DFT results

Within vdW-DF-cx, LaYAl2O6 (space group R32) (+2.4% uniaxial deformation along [11-20]) (remark: doubtful: the cells may differ in a second way, such as a distortion that only some of them made, so their differences needn't come from the stated change) is found to have a hole mass (harmonic mean over directions) of 1.070 m_e. Ti2N2O (space group Cmc21) (+3.6% [100]/[001] shear strain) was studied in LDA (remark: doubtful), where its hole mass (harmonic mean over directions) equals 1.705 m_e. Mo2SSe3 (space group P3m1) ((0001) biaxial strain, ε = +2%) was studied in r2SCAN+D3(BJ), where its hole mass (harmonic mean over directions) equals 0.766 m_e, its energy relative to the unstrained cell equals 10.88 meV/atom and its mean in-plane stress, positive in tension equals 4.468 GPa. Within PBEsol, Ba3Hf2TiO9 (space group P4/mmm) (remark: doubtful) is found to have a hole mass (harmonic mean over directions) of 1.197 m_e. Within r²SCAN, HfTi3O8 (space group Immm) is found to have a hole mass (harmonic mean over directions) of 2.185 m_e. SrPbTi2O6 (space group Imm2) was studied in r²SCAN (remark: doubtful), where its hole mass (harmonic mean over directions) equals 1.046 m_e. Within rSCAN, hexagonal La2O3 (space group P-3m1) (remark: doubtful) is found to have a hole mass (harmonic mean over directions) of 2.021 m_e. Experimentally, TiO2 (I41/amd) has a hole mass of 0.8 m_e (anatase, 298 K). Within PBEsol, anatase TiO2 (space group I41/amd) is found to have a hole mass (harmonic mean over directions) of 1.410 m_e. ScGaAlN3 (space group I4mm) (-3% uniaxial strain along [110]) was studied in PBE, where its hole mass (harmonic mean over directions) equals 0.322 m_e, its energy relative to the unstrained cell equals 8.188 meV/atom and its uniaxial stress, positive in tension equals -8.976 GPa. Within revPBE, SnSi7C8 (space group P3m1) is found to have a hole mass (harmonic mean over directions) of 0.602 m_e. PbSnCl4 (space group R-3m) was studied in rev-vdW-DF2, where its hole mass (harmonic mean over directions) equals 2.397 m_e, its shear modulus (Hill average) equals 7.70 GPa, its Young's modulus (Hill average) equals 20.28 GPa, its elastic constant C11 equals 37.97 GPa and its elastic constant C12 equals 17.56 GPa. Within PBE, ZrSi2O6 (space group C222) (at the lattice parameters of GeSi2O6) (remark: doubtful) is found to have a hole mass (harmonic mean over directions) of 2.037 m_e.